In(NMe2)3 adsorbed on hydroxylated wurtzite ZnO(0001), with 5.6 bridging OH per nm², non-dissociative adsorption, θ = 0.92 nm⁻²
functional: ωB97M-V//r2SCAN+rVV10
remark: not checked against measurements; the slab has an unscreened polarization field; counts from the monomer, though the vapour can be largely dimers; a bond of the surface opens
E_ad (negative values indicate attraction to the surface): -3.87 eV

Cl atom adsorbed on the clean Re(0001) surface, 0.95 adsorbates per nm²
functional: RPBE
remark: the same calculation in r2SCAN+rVV10 missed its lab check
E_ad (negative values indicate attraction to the surface): -3.39 eV
adsorption energy E_ads, with ½ E(Cl2) as the adsorbate reference: -2.10 eV

Br2 on amorphous HfO2 with 6.7 OH/nm², non-dissociative adsorption, θ = 0.84 nm⁻²
functional: RPBE-D3//r2SCAN+rVV10
remark: not checked against measurements; one small patch, and a learned potential made the glass
E_ad (negative values indicate attraction to the surface): -0.68 eV

HfZrO4 (P-1), W on Hf's site, an ordered alloy
functional: r2SCAN with HSE06 band edges
remark: spin-orbit coupling matters here, and is left out; less sure for a partly filled d or f shell; the host's gap may be too narrow
(2+/+) defect level above the top of the valence band: 2.89 eV
(2+/+) defect level below the bottom of the conduction band: 2.49 eV
(+/0) defect level above the top of the valence band: 3.39 eV
(+/0) defect level below the bottom of the conduction band: 1.99 eV
(0/−) defect level above the top of the valence band: 4.91 eV
(0/−) defect level below the bottom of the conduction band: 0.47 eV

amorphous 1:3:2 indium-gallium-zinc oxide, O atom (bonded to 1 Ga and 3 Zn; 3.24 Å from the defect) at an O vacancy holding one H (charge -1; as H on metal; the missing O was bonded to 1 In, 1 Ga and 2 Zn; nearest metals Zn at 1.4 Å, Ga at 1.6 Å, Zn at 2.3 Å, In at 2.4 Å and Ga at 3.4 Å)
functional: DFT (r2SCAN)
remark: such values missed their lab check; a learned potential made the glass; it may ionize in a larger cell; metals trap two of the electrons, and in HSE06 such forms are almost never as stable as charge +1
¹⁷O quadrupole coupling constant (C_Q): 2.67 MHz
η (EFG): 0.64

CH3C(O)CHC(CH2)O(ads) → CH3CCHC(CH2)O(ads) + O(ads) on CoSi(100) with mixed Co/Si termination
functional: rev-vdW-DF2
remark: not checked against measurements
reaction energy with each species adsorbed separately: 0.04 eV

amorphous 1:1:2 indium-gallium-zinc oxide, Ga atom (bonded to 4 O; 2.78 Å from the defect) at interstitial H (charge -1; as a hydroxyl; nearest metals Zn at 2.4 Å, Zn at 2.4 Å, Zn at 2.5 Å, Ga at 2.8 Å and In at 3.0 Å)
functional: DFT (r2SCAN)
remark: not checked against measurements; a learned potential made the glass; it may ionize in a larger cell; metals trap two of the electrons, and in HSE06 such forms are almost never as stable as charge +1; without the cell's charged background, about 0.2 eV higher per unit of positive charge; with the core hole its sign may differ
Ga 1s binding energy shift in the initial-state approximation, relative to the Ga mean in the pristine film: -0.36 eV
ΔE_B(Ga 1s, initial state) with respect to the same site in the defect-free cell: 0.09 eV

butanal adsorbed on amorphous SiO2 with 2.1 OSiMe3 and 2.1 OH per nm², coverage 0.69 per nm², reacted: C5H11O (with CH3 from the surface, on Si)
functional: rev-vdW-DF2//r2SCAN+rVV10
remark: not checked against measurements; one small patch, and a learned potential made the glass; the surface is metastable, as it has a lower form; other products may be lower
ΔE_ads, reactive, from the gas phase (exothermic < 0): -1.75 eV